Compound & Case & Theory & Remark & Result \\
\hline
amorphous Al₂O₃ surface with OH at an areal density of 7.2 nm⁻² & N atom (in C16H41N4Ta; bonded to 2 C and Ta) of reacted Ta(NtBu)(NEt2)3 (turned into C16H41N4Ta (with H2 from the slab, on O)), surface coverage 0.45 nm⁻² & HSE06 ΔSCF on r2SCAN+rVV10 geometries & its lab check passed, but had no case like this; one small patch, and a learned potential made the glass; the surface is metastable, as it has a lower form; other products may be lower & core-level N 1s binding energy (from the vacuum level of the adsorbate-free surface, calibrated to one measured line) 403.62 eV \\
hydroxylated (001) face of anatase-phase TiO₂ bearing 4.7 terminal OH groups per square nanometer & N atom (in C10H31N5Ta; bonded to 2 C and Ta; one of 4 alike) of reacted Ta(NMe2)5 (turned into C10H31N5Ta (with H from the slab, on O)), surface coverage 0.78 nm⁻² & PBEsol ΔSCF on r2SCAN+rVV10 geometries & its lab check passed, but had no case like this; the real surface's full reconstruction is left out; other products may be lower & core-level N 1s binding energy (from the vacuum level of the adsorbate-free surface, calibrated to one measured line) 403.04 eV \\
amorphous Ta2O5 with 4.7 OH per nm² & N atom (in C8H26HfN4; bonded to 2 C and Hf; one of 2 alike) of reacted Hf(NMe2)4 (turned into C8H26HfN4 (with H2 from the slab, on O)), coverage 0.79 per nm² & PBEsol ΔSCF on r2SCAN+rVV10 geometries & its lab check passed, but had no case like this; one small patch, and a learned potential made the glass; the surface is metastable, as it has a lower form; other products may be lower & core-level N 1s binding energy (from the vacuum level of the adsorbate-free surface, calibrated to one measured line) 402.85 eV \\
clean (100)-oriented TiN surface & surface N atom (bonded to 5 Ti, and to Ti of the adsorbate; 0.1 Å above the adsorbate-free surface's top heavy atom) beside the adsorbed product of the step TiCl4 → TiCl3* + Cl*, surface coverage 0.86 nm⁻² & RPBE ΔSCF on r2SCAN+rVV10 geometries & its lab check passed, but had no case like this; not fully relaxed in its magnetic state; the product may have lower forms & core-level N 1s binding energy (from the Fermi level, calibrated to one measured line) 397.47 eV; core-level N 1s binding-energy shift (relative to the substrate's own line) 0.26 eV \\
β-Si3N4(10-10) with 4.5 NH2 and 4.5 NH per nm² & N atom (bonded to 2 C and Hf; one of 4 alike) of intact adsorbed Hf(NMe2)4, coverage 0.76 per nm² & HSE06 ΔSCF on r2SCAN+rVV10 geometries & its lab check passed, but had no case like this & core-level N 1s binding energy (from the vacuum level of the adsorbate-free surface, calibrated to one measured line) 400.86 eV; core-level N 1s binding-energy shift (relative to the substrate's own line) -0.54 eV \\
bare (0001)-oriented cobalt surface & N atom (bonded to 3 H, and to Co of the surface) of intact adsorbed NH3, surface coverage 1.19 nm⁻² & RPBE ΔSCF on r2SCAN+rVV10 geometries & - & core-level N 1s binding energy (from the Fermi level, calibrated to one measured line) 399.98 eV \\
HfO₂(1̄11) (monoclinic, fluorinated, F coverage 18.3 nm⁻²) & N atom (bonded to 2 C and Zr, and to Hf of the surface; one of 2 alike) of intact adsorbed Zr(NMe2)4, surface coverage 0.76 nm⁻² & HSE06 ΔSCF on r2SCAN+rVV10 geometries & its lab check passed, but had no case like this; the surface is metastable, as it has a lower form; a bond of the surface opens & core-level N 1s binding energy (from the vacuum level of the adsorbate-free surface, calibrated to one measured line) 405.05 eV \\
bare (010) surface of NiSi (space group Pnma, b < a and b < c) & N atom (bonded to 2 C and Hf, and to Si of the surface; one of 2 alike) of intact adsorbed Hf(NMe2)4, surface coverage 0.44 nm⁻² & r2SCAN ΔSCF on r2SCAN+rVV10 geometries & its lab check passed, but had no case like this; the thin slab distorts; the surface is metastable, as it has a lower form; partly dissociated, with a bond stretched by over 18% & core-level N 1s binding energy (from the Fermi level, calibrated to one measured line) 399.05 eV \\